Computed values

Formula  Symmetry  System  experiment  Functional  Remark  Electron effective mass [m_e]
Pb2HfSnO6  P4/mmm  at 5 GPa  -  DFT-r2SCAN  -  0.29
cubic double perovskite CdO6Sr2W  Fm-3m  -  -  DFT-PBEsol  -  2.06
AlGaO6Sc2  R3  -  -  DFT (LDA)  -  2.68
LiNa3S4  P-3m1  +2.4% biaxial strain in the (0001) plane, other dimensions held  -  DFT (LDA)  -  0.77
Ge3Si3N8  R3  -  -  DFT-PBEsol  -  0.35
GeO4Si  P21  -  -  DFT-PBEsol  -  0.55
CdInAlO4  R3m  -  -  DFT-PBEsol  -  0.21
O3PbSn  Amm2  -  -  GLLB-SC  -  0.33
AlCu2GaO4  P-3m1  -3% biaxial strain in the (0001) plane, other dimensions held  -  DFT-PBE  -  0.54
PtS4Sn  C2/m  +1.5% biaxial strain in the (001) plane  -  optB88-vdW  -  0.44
Zr3Ge3N8  R3  -2% biaxial strain in the (0001) plane  -  GLLB-SC  -  1.09
NiO3P  C2/m  -  -  DFT-PBE  doubtful  5.42
GeSiN2O  P21  +2.4% biaxial strain in the (001) plane, other dimensions held  -  DFT-PBEsol  -  0.41
GeSi  P3m1  +2% biaxial strain in the (10-10) plane, other dimensions held  -  DFT-PBEsol  doubtful: the gap is so narrow that the bands may be inverted  0.14
CdAl2O4  Pnma  -  -  DFT-PBE  -  0.29
SnSiO4  P21212  -  -  DFT-PBEsol  -  0.27
Cd2STe  Cm  -  -  PW91  -  0.07
NaGaSe2  I-42d  -  -  DFT-PBEsol  -  0.20
AlAs2Ga2P  I-4m2  -  -  PBE+D4  -  0.08
Bi2Mg2O7  C2/m  -  -  DFT-PBEsol  -  0.19
HfPtSi  F-43m  -  -  LAK  -  1.13
Cd4SeTe3  I-42m  on the lattice of Hg4SeTe3  -  DFT-r2SCAN  -  0.09
Sr2TiSnO6  I4/m  +2% uniaxial strain along [001]  -  DFT-PBE  -  0.56
MoTe4W  P-6m2  -  -  DFT (LDA)  -  0.46
Rb2SnF6  P-3  +5.4% shear strain between [0001] and [1-100]  -  DFT-PBE  -  0.71
Ga2N5Sc2Y  Imm2  +1.6% uniaxial strain along [001]  -  r2SCAN+D3(BJ)  -  0.36
MgZnO2  R-3m  +3.6% shear strain between [11-20] and [1-100]  -  DFT-PBE  -  0.27
CrInO3  R3c  -  -  vdW-DF2  -  0.41
6H-silicon carbide  -  +1.5% biaxial strain in the (0001) plane  unstrained SiC (6H, P63mc): electron mass 0.69 m_e  DFT-PBEsol  -  0.45
HfZrS2Se2  P3m1  -  -  DFT (LDA)  doubtful: the gap is so narrow that the bands may be inverted  0.44
tetragonal lanthanum oxyfluoride  P4/nmm  -  -  PW91  -  1.22
Ba2HfO6Zr  P4/mmm  at 4.5 GPa  -  GLLB-SC  doubtful: the result may have an error that comes from the set-up or the analysis  0.55